Simulation summary

N incorporated on the O sublattice adjacent to Ca incorporated on the Hf sublattice in monoclinic HfO2 (charge +1, spin 1, on the O site with 3 Hf at a mean 2.08 Å, about C1 symmetry, nucleus: O with 1 N at 1.26 Å, 2 Hf at 2.30 to 2.36 Å and 1 Ca at 2.43 Å, 1.26 Å from the atom with the most spin) was studied in DD-PBE0 on HSE06 geometries, where its isotropic ¹⁷O hyperfine constant A_iso equals -18.9 MHz, its A_dip(¹⁷O) (A∥ = A_iso + 2A_dip) equals 20.6 MHz, its nuclear quadrupole coupling constant of ¹⁷O equals -8.48 MHz and its Voronoi atomic spin population ρ equals 0.456 electrons. Within r²SCAN on HSE06 geometries, Y incorporated on the Zr sublattice adjacent to C incorporated on the O sublattice in HfZrO4 (hafnium zirconium oxide) (Pc, no. 7) (polar orthorhombic phase, Hf and Zr in alternate (001) planes, charge 0, spin 1/2, on the O site with 2 Hf and 1 Zr at a mean 2.11 Å, about C1 symmetry, nucleus: O with 1 C at 1.42 Å, 2 Hf at 2.10 to 2.88 Å and 1 Zr at 2.19 Å, 1.42 Å from the atom with the most spin) (remark: this charge is never the stable one; in a test radical the isotropic part was over 25% off the all-electron value) is found to have an isotropic ¹⁷O hyperfine constant A_iso of -26.6 MHz and an A_dip(¹⁷O) (A∥ = A_iso + 2A_dip) of -21.8 MHz.